{"compound": "tetragonal Pd3FeZn2 intermetallic", "space_group": "P4/mmm", "method": "HSE06", "remark": "doubtful: the run may have ended in a false, metastable or unconverged electronic or spin state", "lowest optical phonon frequency at Γ (imaginary shown as negative) [cm^-1]": -154.2}